Computed values

Q: What does r2SCAN+U give for triclinic TiTaV$_2$O$_6$ in #1?
A: The mean vibrational wavenumber of the Ti sublattice is 276 cm^-1, the mean vibrational wavenumber of the Ta sublattice is 166 cm^-1, the mean vibrational wavenumber of the V sublattice is 260 cm^-1 and the mean vibrational wavenumber of the O sublattice is 443 cm^-1.